DFT results

crystal & space group & case & theory & result \\
\hline
SnPbSr₆O₂ & P4/mmm & under uniaxial strain of +2% in the [100] direction & LDA & strain energy 2.802 meV per atom; uniaxial stress (tension positive) 1.778 GPa \\
Sn₂LaKO₆ & I-42m & ε_biax = -0.75% in the (001) plane & MACE-MPA-0 (machine-learned potential) & strain energy 1.185 meV per atom; mean biaxial stress (tension positive) -1.881 GPa \\